Calculated properties

- AlGa$_7$As$_8$ (F$\bar{4}$3m, no. 216), Ag-for-Ga substitution (AgGa), an ordered alloy, on the 24g site with 4 As neighbours at a mean 2.46 Å: hybrid DFT (HSE06) (remark: this charge state isn't settled) nearest-neighbour Ag–As distance, charge state +1 2.50 angstrom, magnitude of the Ag displacement from its lattice site for defect charge +1 0.01 angstrom